## gas-phase dissociation Y(NMe2)2(OH)⁺ → Y(NMe2)2⁺ + OH
ωB97M-V//ωB97X-D3(BJ) results
remark: not checked against measurements
energy change on dissociation at 0 K: 3.64 eV